DFT results

crystal, space group, case, functional, remark, result
CHFCl + Br⁺ + 2e⁻ channel in the electron ionization of gas-phase CHFClBr, -, -, r2SCAN-D4//ωB97X-D3(BJ), -, thermochemical threshold energy at 0 K 14.45 eV
conversion of adsorbed Al(CH3)2ClF and adsorbed IrF5 into adsorbed Ir(CH3)F5 and adsorbed Al(CH3)ClF on Al/Ir-terminated IrAl(110), -, -, RPBE//rev-vdW-DF2, "only an estimate, as no saddle converged", activation barrier from the separately adsorbed reactants 1.92 eV
hexagonal ruthenium metal (Ru), P6_3/mmc, "migration of a substitutional W impurity atom into a neighboring V_Ru, jump distance 2.64 Å, fractional displacement (0.33, 0.67, 0.5)", RPBE, not checked against measurements, energy barrier 1.72 eV
amorphous form of In2O3, -, "O atom (bonded to 3 In; 2.68 Å from the defect) at an O vacancy (charge +2; the missing O was bonded to 3 In; nearest metals In at 2.5 Å, In at 2.9 Å, In at 3.2 Å, In at 3.6 Å and In at 3.8 Å)", HSE06 on r2SCAN geometries, such values missed their lab check; a learned potential made the glass; includes a lasting rearrangement of the glass, quadrupole coupling C_Q of ¹⁷O 4.25 MHz
amorphous Al2O3 surface with an OH density of 7.2 nm⁻², -, "reaction HfCpCl3 → Hf(C5H5)Cl2* + Cl* (with one of the surface's OH pulled off it and onto the Hf in the product's settled form; HfCpCl3 = trichloro(cyclopentadienyl)hafnium), 1.11 nm² periodic slab model", ωB97M-V//r2SCAN+rVV10, not checked against measurements; one patch of a glass that a learned potential made; other bonds change too; the slab has a lower form, "reaction energy (from the separated reactants to the adsorbed products, with the surface annealed) -1.53 eV"
perovskite phase of BaTiO3, -, "(001) epitaxial film at a biaxial misfit strain of -3%, P4mm phase, pseudocubic axes chosen so that a ≤ b", LDA, not checked against measurements, mean polar displacement of Ti along a 0.000 Å; mean polar displacement of Ti along b 0.000 Å; mean polar displacement of Ti along c 0.206 Å
bare (111)-oriented copper surface, -, "surface Cu atom (bonded to 9 Cu, and to O of the adsorbate; 0.1 Å above the adsorbate-free surface's top heavy atom) beside intact adsorbed H2O, adsorbed at an areal density of 1.14/nm²", r2SCAN+rVV10, -, shortest bond length Cu-Cu 2.54 Å; longest bond length Cu-Cu 2.55 Å; bond length Cu-O (to the adsorbate) 2.21 Å
[1-100]-tilt (11-28) symmetric grain boundary in hexagonal close-packed zirconium, -, -, r2SCAN, not checked against measurements; r2SCAN puts another bulk phase lower; the work of separation may be too high; may not be converged; may depend on the cell's size; the boundary is a wide layer, work of separation 3.17 J/m²
"surface-bound C2 on (001)-oriented, Mo/N-terminated beta-phase Mo2N", -, -, rev-vdW-DF2, -, shortest bond from adsorbate C to surface Mo 2.04 Å; C-C bond length within the adsorbate 1.32 Å
cubic metallic rhodium (Rh), Fm-3m, Be substituting for Rh at the (111) coherent twin boundary, PBEsol on r2SCAN geometries, not checked against measurements, "segregation energy (on the site nearest the fault plane, negative if bound) -0.108 eV"
"Si-terminated MnP-type PtSi(100) with a flat, clean surface", -, "cut with its top layer 0.81 Å above the next (Si) layer, primitive surface cell", PBEsol with spin–orbit coupling + Boltzmann transport, the same calculation in r2SCAN missed its lab check on pure metals, "diffuseness 1 - p of electron scattering (share of drift momentum lost, 0 if specular) 0.157; added resistivity times thickness per surface of a thick film (averaged over current directions) 4.86 μΩ cm nm; added resistivity times thickness per surface of a thick film (current along [010]) 7.06 μΩ cm nm; added resistivity times thickness per surface of a thick film (current along [001]) 2.58 μΩ cm nm; diffuseness 1 - p of electron scattering (share of drift momentum lost, 0 if specular) (before relaxation) 0.181; added resistivity times thickness per surface of a thick film (if it were fully diffuse) 30.91 μΩ cm nm"
Cu on Sn's site in free-standing monolayer 1T-SnS2, -, -, r2SCAN+rVV10 with spin–orbit coupling, the same atoms are lower as another defect; such values missed their lab check, transition level above valence band (+2/+1) -0.35 eV; transition level below conduction band (+2/+1) 2.31 eV; transition level relative to the vacuum level (+2/+1) -7.46 eV; transition level above valence band (+1/0) 0.40 eV; transition level below conduction band (+1/0) 1.55 eV; transition level relative to the vacuum level (+1/0) -6.71 eV